Computed values

PaI2Br2 (Pbam) was studied in hybrid DFT (HSE06), where its theoretical band gap equals 2.21 eV.
Cs2AgIrCl6 (Fm-3m, no. 225) was studied in hybrid DFT (HSE06), where its theoretical band gap equals 2.18 eV.
Within DFT (r2SCAN), NbW2Mo (F-43m, no. 216) is found to have a theoretical band gap of 0.00 eV.
Within hybrid DFT (HSE06), La2O2(SeO3) (Pc, no. 7) is found to have a theoretical band gap of 4.96 eV.
Within DFT (r2SCAN), BiPdS (P2_13, no. 198) is found to have a theoretical band gap of 0.00 eV.
Mn2AsP (Pmma, no. 51) was studied in hybrid DFT (HSE06), where its theoretical band gap equals 0.00 eV.
Sr2GaSnSe5 (Cmc2_1, no. 36) was studied in hybrid DFT (HSE06), where its theoretical band gap equals 0.00 eV.
AgCuMnCl6 (P-31c, no. 163) was studied in r²SCAN+U, where its theoretical band gap equals 0.00 eV.
CuCoMnO4 (P4122) was studied in r²SCAN+U, where its theoretical band gap equals 0.58 eV.
CdVCl4 (C2/m, no. 12) was studied in hybrid DFT (HSE06), where its theoretical band gap equals 3.40 eV.
CoTi(PO4)2 (P1, no. 1) was studied in hybrid DFT (HSE06), where its theoretical band gap equals 2.44 eV.
VIrGe (F-43m) was studied in hybrid DFT (HSE06), where its theoretical band gap equals 1.26 eV.
Within DFT (r2SCAN), Bi3TiTaO9 (P2_1, no. 4) is found to have a theoretical band gap of 3.09 eV.
Within hybrid DFT (HSE06), Pd14AuIn (Amm2, no. 38) is found to have a theoretical band gap of 0.00 eV.
Within DFT (r2SCAN), KCu7CdO2(SeO3)2Cl9 (C2/m, no. 12) is found to have a theoretical band gap of 0.74 eV.
Within hybrid DFT (HSE06), K2NiZr2F12·6H2O (P2_1/c, no. 14) is found to have a theoretical band gap of 6.53 eV.